Computed values

Q: What does r2SCAN give for Cl segregant at the N-terminated Rh(111)/TiN(111) coincidence interface (one solute atom per 1.00 nm², matched at 16:13 surface cells, rotated by 13.9°, TiN strained by -0.4% and -0.4%) (remark: not checked against measurements; an idealized interface, with no sites tried inside the TiN; the host has moments that may be an artifact)?
A: The E_seg,FS (solute, bulk Rh substitutional site to TiN fracture surface, negative if bound) is -4.73 eV.

Q: What does r2SCAN give for Ag segregated at the Σ5 (210)[001] symmetric tilt grain boundary in fcc Rh (one solute atom per 0.81 nm²) (remark: not checked against measurements; the host has moments that may be an artifact)?
A: The free-surface segregation energy, ΔE_seg^FS, relative to substitutional solute in bulk Rh, for the lowest-energy site on either fracture surface (negative = segregation favored) is -1.69 eV.

Task: estimate the r2SCAN result for Co at the coincidence-lattice interface between Rh(111) and Si-terminated 3C-SiC(111) (one solute atom per 0.75 nm², matched at 4:3 surface cells, rotated by 30°, SiC strained by 0.7% and 0.7%) (remark: not checked against measurements; an idealized interface, with no sites tried inside the SiC; may not be fully relaxed; the conductor would break within itself first).
Answer: solute segregation energy to the free Rh fracture surface relative to a substitutional site in bulk Rh (negative if bound) -0.29 eV